polar Pca2₁ orthorhombic Hf0.5Zr0.5O2, (111)-oriented film at -3% biaxial strain, single Hf16Zr16O64 special quasirandom structure, lowest unconstrained polarization-switching path found for 32 formula units by PBEsol (remark: not checked against measurements; the path passes a structure below both polar states) -> polarization switching barrier 19.9 meV per formula unit
polar Pca2₁ orthorhombic ZrO2, (111) film at -3% in-plane biaxial strain, single-domain switching, cross-plane oxygen motion through Pbcm by r2SCAN+rVV10 (remark: not checked against measurements) -> polarization switching barrier 98.9 meV per formula unit, P_s = ΔP/2 along the c axis 63.1 μC/cm2, spontaneous polarization in the film thickness direction 38.1 μC/cm2
Pca2₁ ZrO2 with Lu on 3.12% and Ta on 3.12% of the cation sites, zero pressure, single Zr30LuTaO64 SQS realization, lowest switching path found with all atoms free to move independently, 32 f.u. by LDA (remark: not checked against measurements) -> polarization switching barrier 31.2 meV per formula unit
wurtzite AlN with 16.7% Mg and 8.33% Ta on the cation sublattice, (0001)-oriented film at +2% biaxial strain, single Al36Mg8Ta4N48 special quasirandom structure, lowest unconstrained polarization-switching path found for 48 formula units by PBEsol (remark: not checked against measurements) -> polarization switching barrier 69.3 meV per formula unit
Al,Gd-codoped polar orthorhombic (Pca2_1) ZrO2 with Al on 3.12% and Gd on 3.12% of the cation sites and compensating vacancies on 1.56% of the O sites, zero stress, one Zr30AlGdO63 SQS supercell, coherent switching, oxygen moving across the cation planes, Pbcm pathway by HSE06 on r2SCAN+rVV10 geometries (remark: not checked against measurements) -> polarization switching barrier 147.7 meV per formula unit
Si-alloyed polar Pca2₁ ZrO2 with Si on 6.25% of cation sites, at zero stress, one Zr30Si2O64 SQS realization, spatially uniform switching, roles of polar and spacer layers exchanged by HSE06 on r2SCAN+rVV10 geometries (remark: not checked against measurements; the path passes a structure below both polar states) -> polarization switching barrier 14.4 meV per formula unit
wurtzite AlN with Er on 16.7% of the cation sites, stress-free, one quasi-random Al40Er8N48 cell, uniform polarization reversal through the layered hexagonal structure by r2SCAN+rVV10 (remark: not checked against measurements) -> polarization switching barrier 230.9 meV per formula unit, relative energy of the reversed state (initial state = 0, dopants not redistributed) 4.5 meV per formula unit, P_s = ΔP/2 along the c axis 120.9 μC/cm2
wurtzite AlN with Sc on 25% of the cation sites, (0001) film at -1% biaxial strain, one quasi-random Al36Sc12N48 cell, uniform polarization reversal through the layered hexagonal structure by PBEsol (remark: not checked against measurements) -> polarization switching barrier 312.2 meV per formula unit, relative energy of the reversed state (initial state = 0, dopants not redistributed) 3.4 meV per formula unit